Calculations on Si–O bond scission in Si(OH)F2-OSiH3, a molecular model of SiO2, via acidic hydrolysis with H3O⁺ in water (6 extra explicit H2O, [etchant] = 1 M, associative pathway) with ωB97M-V/C-PCM//B3LYP-D4 (remark: this method missed its lab check; probably too high, as the hydronium must stay beside the bond) yield a free energy of activation ΔG_act (25 °C, max. rise from reactants or any prior minimum) of 80.7 kJ mol⁻¹ and a common logarithm of the transition-state theory (TST) rate per bond per second in 1 molar etchant at 25 °C of -1.3.
With LC-ωPBE-D3(BJ)/SMD//B3LYP-D4, we obtain for the OH⁻-induced splitting of the Si–N bond of the water-solvated silicon nitride cluster Si(OH)3-NHSiH3 (4 added explicit waters, c(etchant) = 1 mol/L, associative path instead of the lowest path located) (remark: this method missed its lab check; ωB97M-V's Si-N barriers are far below those from measured etch rates) a free energy of activation ΔG_act (25 °C, max. rise from reactants or any prior minimum) of 67.4 kJ mol⁻¹.
Calculations on the aqueous oxidation of the Si-Ge bond of SiH-Ge at a corner of a ten-atom cage cut from silicon and capped with H, as on a (111) face, with Si elsewhere (a cluster model of SiGe) by peracetic acid (3 extra explicit waters, c(etchant) = 1 mol/L, oxidation in one step) with LC-ωPBE-D3(BJ)/SMD//B3LYP-D4 (remark: this method missed its lab check; ωB97M-V's barriers for Ge and SiGe are far above those from measured etch rates) yield a free energy of activation ΔG_act (25 °C, max. rise from reactants or any prior minimum) of 140.9 kJ mol⁻¹ and a common logarithm of the transition-state theory (TST) rate per bond per second in 1 molar etchant at 25 °C of -11.9.
With r2SCAN-D4/SMD//B3LYP-D4, we obtain for H3PO4-mediated Si–N bond cleavage in the Si(NH2)3-NH2 cluster model of SiN_x in water (4 added explicit waters, c(etchant) = 1 mol/L, associative path instead of the lowest path located) (remark: this method missed its lab check; rough, as a constrained structure stands in for a saddle; ωB97M-V's Si-N barriers are far below those from measured etch rates) a free energy of activation ΔG_act (25 °C, max. rise from reactants or any prior minimum) of 50.5 kJ mol⁻¹.
With ωB97M-V/C-PCM//B3LYP-D4, we obtain for the wet chemical oxidation of the Ge-Si bond in SiGe (cluster model GeH(OH)2-SiH3) by aqueous H2O2 (explicit solvation by 3 extra H2O, etchant conc. 1 M, nonconcerted oxidation, alternate mechanism to the lowest found) (remark: this method missed its lab check; ωB97M-V's barriers for Ge and SiGe are far above those from measured etch rates) a free energy of activation ΔG_act (25 °C, max. rise from reactants or any prior minimum) of 76.5 kJ mol⁻¹.
Calculations on B-O bond cleavage in B(OH)F-OSi(OH)3 (a borosilicate glass cluster model) by H3PO4 with H3O⁺ in aqueous solution (explicit solvation by 3 extra waters, 1 molar etchant in preassociated form, associative channel, distinct from the lowest channel identified) with ωB97M-V/SMD//B3LYP-D4 (remark: this method missed its lab check) yield a free energy of activation ΔG_act (25 °C, max. rise from reactants or any prior minimum) of 56.8 kJ mol⁻¹.
With r2SCAN-D4/SMD//B3LYP-D4, we obtain for the aqueous oxidation of the Si-H bond of SiH(CH3)2-H (a cluster model of hydrogen-rich SiC or SiCO) by HO2⁻ (3 extra explicit waters, c(etchant) = 1 mol/L, oxidation in one step) (remark: this method missed its lab check) a free energy of activation ΔG_act (25 °C, max. rise from reactants or any prior minimum) of 49.3 kJ mol⁻¹ and a common logarithm of the transition-state theory (TST) rate per bond per second in 1 molar etchant at 25 °C of 4.2.
Calculations on the HF2⁻-induced splitting of the Si–N bond of the water-solvated silicon nitride cluster Si(OH)3-NHSiH3 (6 added explicit waters, c(etchant) = 1 mol/L, associative path instead of the lowest path located) with PBE0-D3(BJ)/SMD//B3LYP-D4 (remark: this method missed its lab check; ωB97M-V's Si-N barriers are far below those from measured etch rates) yield a free energy of activation ΔG_act (25 °C, max. rise from reactants or any prior minimum) of 56.3 kJ mol⁻¹.
With PBE0-D3(BJ)/SMD//B3LYP-D4, we obtain for the aqueous cleavage of the Y-O bond of Y(OH)2(H2O)-OSi(OH)3 (a cluster model of a silicate of Y) by acid hydrolysis with H3O⁺ (3 further explicit waters, etchant at 1 mol/L, hydrolysis) (remark: this method missed its lab check; the metal has fewer neighbors than in many solids, so may react far more easily than its film; the metal may hold too few waters; ωB97M-V's barriers on metals are below measured ones; forms with a further bridge, which can be much lower, were left out) a free energy of activation ΔG_act (25 °C, max. rise from reactants or any prior minimum) of 40.6 kJ mol⁻¹ and a common logarithm of the transition-state theory (TST) rate per bond per second in 1 molar etchant at 25 °C of 5.7.
With LC-ωPBE-D3(BJ)/SMD//B3LYP-D4, we obtain for the reaction of HF with the germanium silicate model compound GeF3-OSi(OH)3 to break the Ge–O bond under aqueous conditions (3 extra explicit H2O, [etchant] = 1 M, associative pathway) (remark: this method missed its lab check) a free energy of activation ΔG_act (25 °C, max. rise from reactants or any prior minimum) of 42.0 kJ mol⁻¹ and a common logarithm of the transition-state theory (TST) rate per bond per second in 1 molar etchant at 25 °C of 5.4.
With ωB97M-V/C-PCM//B3LYP-D4, we obtain for the Si-Ge oxidation reaction of Si(GeH3)(SiH3)(OH)-GeH3 (a molecular model of SiGe) with aqueous peroxyacetic acid (concerted oxidation pathway, an alternative to the lowest one located, 3 additional explicit waters, etchant concentration 1 mol/L) (remark: this method missed its lab check; a structure keeps a stray imaginary mode; ωB97M-V's barriers for Ge and SiGe are far above those from measured etch rates) a free energy of activation ΔG_act (25 °C, max. rise from reactants or any prior minimum) of 110.4 kJ mol⁻¹.
Calculations on the aqueous cleavage of the Si-N bond of Si(NH2)(OH)2-NH2 (a cluster model of silicon nitride) by HF with HCl (3 further explicit waters, etchant at 1 mol/L, its parts already together, associative path) with DLPNO-CCSD(T)/CBS//B3LYP-D4 plus ωB97M-V/SMD solvation (remark: this method missed its lab check; ωB97M-V's Si-N barriers are far below those from measured etch rates) yield a free energy of activation ΔG_act (25 °C, max. rise from reactants or any prior minimum) of 42.7 kJ mol⁻¹ and a lg(k/s⁻¹) per bond from Eyring theory at 25 °C and c(preassociated etchant) = 1 mol/L of 5.3.
With r2SCAN-D4/SMD//B3LYP-D4, we obtain for Si–Si bond scission by HF2⁻ in water for the silicon model cluster SiF3–SiH(SiH3)2 (3 extra explicit H2O, [etchant] = 1 M, associative pathway) (remark: this method missed its lab check) a free energy of activation ΔG_act (25 °C, max. rise from reactants or any prior minimum) of 39.6 kJ mol⁻¹ and a common logarithm of the transition-state theory (TST) rate per bond per second in 1 molar etchant at 25 °C of 5.9.
With DLPNO-CCSD(T)/CBS//B3LYP-D4 plus ωB97M-V/SMD solvation, we obtain for the wet-etch step in which H3PO4 in water breaks the Si-O bond of the SiO2 cluster model Si(OH)3-OSiH3 (1 M etchant, no further explicit water, associative path) (remark: this method missed its lab check) a free energy of activation ΔG_act (25 °C, max. rise from reactants or any prior minimum) of 85.0 kJ mol⁻¹ and a common logarithm of the transition-state theory (TST) rate per bond per second in 1 molar etchant at 25 °C of -2.1.
With r2SCAN-D4/SMD//B3LYP-D4, we obtain for the aqueous oxidation of the Si-Si bond of SiF3-SiH2BH3⁻ (a cluster model of boron-doped silicon) by H2O2 (3 further explicit waters, etchant at 1 mol/L, multistep oxidation) (remark: this method missed its lab check) a free energy of activation ΔG_act (25 °C, max. rise from reactants or any prior minimum) of 47.9 kJ mol⁻¹ and a common logarithm of the transition-state theory (TST) rate per bond per second in 1 molar etchant at 25 °C of 4.4.
With ωB97M-V/C-PCM//B3LYP-D4, we obtain for hydrolysis of the Al–N bond in the AlN cluster model AlCl2(H2O)-NH2 by H2O in aqueous solution (hydrolysis pathway, in pure water, 3 extra water molecules treated explicitly) (remark: this method missed its lab check; the metal has fewer neighbors than in many solids, so may react far more easily than its film; the metal may hold too few waters; ωB97M-V's barriers on metals are below measured ones) a free energy of activation ΔG_act (25 °C, max. rise from reactants or any prior minimum) of 45.4 kJ mol⁻¹ and a log10 of the pseudo-first-order Eyring rate constant per bond in s⁻¹ at 25 °C in pure water of 4.8.
Calculations on Si–Ge bond oxidation in Si(GeH3)(OH)2-GeH3 (SiGe model cluster) by aqueous HO2⁻ (multistep oxidation, 1 extra explicit water, 1 M etchant) with PBE0-D3(BJ)/SMD//B3LYP-D4 (remark: this method missed its lab check; with so few waters the barrier may be far off; ωB97M-V's barriers for Ge and SiGe are far above those from measured etch rates) yield a free energy of activation ΔG_act (25 °C, max. rise from reactants or any prior minimum) of 35.2 kJ mol⁻¹ and a common logarithm of the transition-state theory (TST) rate per bond per second in 1 molar etchant at 25 °C of 6.6.
With LC-ωPBE-D3(BJ)/SMD//B3LYP-D4, we obtain for the splitting of Zn(OH)(H2O)2-OZn(OH)(H2O)2 at the Zn-O linkage by aqueous HF etchant (cluster model for IGZO, ITO and other In, Ga, Zn or Sn oxides) (3 additional explicit waters, etchant concentration 1 mol L⁻¹, via initial coordination of the entering ligand to the metal, not the lowest route located) (remark: this method missed its lab check; the metal has fewer neighbors than in many solids, so may react far more easily than its film; the metal may hold too few waters; ωB97M-V's barriers on metals are below measured ones; forms with a further bridge, which can be much lower, were left out) a free energy of activation ΔG_act (25 °C, max. rise from reactants or any prior minimum) of 30.2 kJ mol⁻¹.
Calculations on H3PO4-assisted hydrolysis of the Ge–Si bond in the SiGe cluster model Ge(SiH3)3-SiH3 in aqueous solution (3 extra explicit H2O, [etchant] = 1 M, direct route, no adduct) with LC-ωPBE-D3(BJ)/SMD//B3LYP-D4 (remark: this method missed its lab check; ωB97M-V's barriers for Ge and SiGe are far above those from measured etch rates) yield a free energy of activation ΔG_act (25 °C, max. rise from reactants or any prior minimum) of 200.5 kJ mol⁻¹ and a common logarithm of the transition-state theory (TST) rate per bond per second in 1 molar etchant at 25 °C of -22.3.
Calculations on the wet chemical oxidation of the Si-Ge bond in SiGe (cluster model SiH3-GeH3) by aqueous H2SO5 (1 mol dm⁻³ preassociated etchant, 3 further water molecules treated explicitly, oxidation in one elementary step) with ωB97M-V/C-PCM//B3LYP-D4 (remark: this method missed its lab check; ωB97M-V's barriers for Ge and SiGe are far above those from measured etch rates) yield a free energy of activation ΔG_act (25 °C, max. rise from reactants or any prior minimum) of 153.5 kJ mol⁻¹ and a lg(k/s⁻¹) per bond from Eyring theory at 25 °C and c(preassociated etchant) = 1 mol/L of -14.1.
Calculations on Si–Si bond cleavage by water in the Si cluster model Si(OH)3-SiH2SiH3 in the aqueous phase (3 additional explicit water molecules, pure water, associative pathway, not the lowest one found) with PBE0-D3(BJ)/SMD//B3LYP-D4 (remark: this method missed its lab check) yield a free energy of activation ΔG_act (25 °C, max. rise from reactants or any prior minimum) of 92.7 kJ mol⁻¹.
Calculations on the aqueous cleavage of the Si-H bond of Si(OSiH3)(SiH3)2-H (a cluster model of silicon's native oxide) by water (helped by NH3) (3 further explicit waters, etchant at 1 mol/L, associative path) with ωB97M-V/C-PCM//B3LYP-D4 (remark: this method missed its lab check) yield a free energy of activation ΔG_act (25 °C, max. rise from reactants or any prior minimum) of 72.8 kJ mol⁻¹ and a common logarithm of the transition-state theory (TST) rate per bond per second in 1 molar etchant at 25 °C of 0.0.
Calculations on the aqueous oxidation of the Si-Si bond of SiH(OSiH3)(SiH3)-SiH3 (a cluster model of silicon's native oxide) by H2O2 with NH3 (3 further explicit waters, etchant at 1 mol/L, its parts already together, multistep oxidation) with r2SCAN-D4/SMD//B3LYP-D4 (remark: this method missed its lab check) yield a free energy of activation ΔG_act (25 °C, max. rise from reactants or any prior minimum) of 31.8 kJ mol⁻¹ and a lg(k/s⁻¹) per bond from Eyring theory at 25 °C and c(preassociated etchant) = 1 mol/L of 7.2.
Calculations on the Zr(OSiH3)2(OH)-OSiH3 + HF2⁻ reaction in water (Zr–O bond breaking, Zr silicate cluster model) (3 additional explicit waters, etchant concentration 1 mol L⁻¹, via initial coordination of the entering ligand to the metal, not the lowest route located) with ωB97M-V/SMD//B3LYP-D4 (remark: this method missed its lab check; the metal has fewer neighbors than in many solids, so may react far more easily than its film; the metal may hold too few waters; ωB97M-V's barriers on metals are below measured ones; forms with a further bridge, which can be much lower, were left out) yield a free energy of activation ΔG_act (25 °C, max. rise from reactants or any prior minimum) of 79.2 kJ mol⁻¹.